DFT results

formula & symmetry & system & method & remark & formation energy [eV] \\
\hline
monoclinic ordered Sb2S0.5Se1.5Te & Cm & neutral Sb vacancy (site 3 of 4), 30-atom simulation cell, with respect to the elemental phases & r2SCAN+D3(BJ) & - & 1.71 \\
triclinic PtBr2I2 & P-1 & neutral Br vacancy (site 2 of 2), 30-atom simulation cell, with respect to the elemental phases & MACE-MPA-0+D3(BJ) (machine-learned potential) & - & 1.36 \\
rhombohedral Sr2TeBr2 & R-3m & neutral Br-on-Te antisite, 35-atom simulation cell, with respect to the elemental phases & rVV10 & doubtful & 0.31 \\
monoclinic Cu8Ni4Y & C2/m & neutral Cu vacancy (10-fold site), 26-atom simulation cell, with respect to the elemental phases & DFT-LDA & doubtful: it includes the strain energy of another functional's geometry & 1.60 \\
tetragonal ordered HgS0.25Se0.5Te0.25 & I-42m & neutral Se vacancy, 32-atom simulation cell, with respect to the elemental phases & HSE & doubtful: it includes the strain energy of another functional's geometry & 1.60 \\
monoclinic GaIn2Sb3 & P21 & neutral O interstitial defect, 24-atom simulation cell, with respect to the elemental phases & GGA-PBEsol & - & -1.44 \\
HfTi3C2 & P63/mmc & neutral Ti-on-Hf antisite, 48-atom cell, from the pure elements & HSE & doubtful: it includes the strain energy of another functional's geometry & 0.04 \\
orthorhombic AlVTa & Imma & neutral Ta-on-vanadium antisite, 36-atom simulation cell, with respect to the elemental phases & r2SCAN+SOC & doubtful: it includes the strain energy of another functional's geometry & 0.47 \\
NiZn2Al6 & P31m & neutral Al vacancy (4-fold site), 27-atom cell, from the pure elements & MACE-MPA-0 (machine-learned potential) & - & 0.85 \\
monoclinic Sn2Zn2Ba3 & C2/m & neutral Sn vacancy, 28-atom simulation cell, with respect to the elemental phases & PET-OMAD-S (machine-learned potential) & - & 1.53 \\
triclinic Pd4TiZrHfAs4 & P1 & neutral Zr interstitial, 33-atom simulation cell, with respect to the elemental phases & r2SCAN+SOC & doubtful: it includes the strain energy of another functional's geometry & -1.58 \\
Mg2Sc3Ag3 & P-1 & neutral Mg-on-Ag antisite (8-fold site), 32-atom cell, from the pure elements & WC & doubtful: it includes the strain energy of another functional's geometry & 0.56 \\